Computed values

Crystal & Symmetry & Method & Calculated E$_g$ [eV] \\
\hline
MgCd$_4$S$_5$ & I$\bar{4}$ & HSE06 hybrid DFT & 2.6 \\
LiAgRhF$_6$ & P$\bar{3}$1c & HSE06 hybrid DFT & 0.5 \\